Computed values

With PET-OMat-S (machine-learned potential), we obtain for tetragonal GaAlN₂ in #129 (at 2 GPa) a cell volume per atom of 9.0 Å³ per atom. Calculations on orthorhombic Ir₃PtAl₄ in #47 with HSE12s yield a cell volume per atom of 13.5 Å³ per atom. Calculations on orthorhombic MgY₂Ir₂ in #71 (at 1.5 GPa) with rMS-RPBEl yield a cell volume per atom of 20.8 Å³ per atom. With DFT (PBEsol), we obtain for tetragonal K₃Mg₂F₇ in #139 a cell volume per atom of 13.9 Å³ per atom.